crystal & symmetry & case & theory & remark & atomic volume [Å3/atom] \\
\hline
ordered Hf0.5Zr0.5W2 & F-43m & - & SevenNet-l3i5 (machine-learned potential) & - & 18.6 \\
Ta2Ir & I4/mmm & - & r2SCAN & - & 16.8 \\
ordered Sn0.2Ge0.4Si0.4 & Imm2 & - & r2SCAN & - & 23.9 \\
Pb5S2SeTe2 & I4mm & at a pressure of 2 GPa & PET-MAD-S 1.6 (machine-learned potential) & - & 29.7 \\
Nb4WCr3N4 & Amm2 & uniaxial [100] strain of -0.5% & HSE06 & - & 11.2 \\
MgBe4SSe4 & R3m & +2% biaxial strain in the (10-10) plane & r2SCAN & - & 18.8 \\
Zn3Se2Te & I-4m2 & uniaxial [100] strain of +2% & r2SCAN & - & 24.8 \\
ScIrFeB2 & I-4m2 & - & HSE06 & - & 11.5 \\
Ba2NiZn3Si2 & P3m1 & - & SG4 & - & 21.8 \\
ordered Hf0.5Zr0.5Fe2 & P-3m1 & - & HISS & - & 15.6 \\
MgCdZn4O6 & Cm & - & PBEsol & - & 12.5 \\
GaVSe4 & P-1 & - & r2SCAN & doubtful: this method may have relaxed the cell to another structure than the given one & 21.3 \\
BaBi2Al2O7 & R32 & - & r2SCAN & - & 17.7 \\
Zr2FeIr2CoGa2 & P-4m2 & - & HSE06 & - & 15.0 \\
Sr4PdCuZn2 & P-6m2 & - & r2SCAN & - & 33.3 \\
Sc2MnPt9 & I4/mmm & I4/mmm order with 67% unlike pairs & PET-OMat-S (machine-learned potential) & not the ground state & 15.7 \\